First-principles data

According to GGA-PBEsol, AlGaInS6Sc [Cm, monoclinic] (remark: doubtful: the cell and its end members may not have kept one structure) has an E_mix (ref. In2GaAlS6 and Sc2GaAlS6, both Cm) of -6.829 meV atom⁻¹.